Simulation summary

At the RPBE//r2SCAN+rVV10 level, a neutral Be atom on In's site in clean In-adatom InN(0001)-(2×2) surface (1.30 nm² slab cell) (remark: r2SCAN+rVV10 missed its lab check; its electronic state is in doubt; the polar slab has an unscreened field; the reference's carrier lies at the surface, so it depends on that one's depth) shows a segregation energy from the fifth atomic layer to an adatom-bearing site in the top atomic layer (negative if favorable) of -1.25 eV, a segregation energy from the fifth atomic layer to a threefold site in the top atomic layer (negative if favorable) of -1.21 eV and a fifth-to-third atomic layer segregation energy ΔE_seg (negative when energetically favored) of -0.27 eV.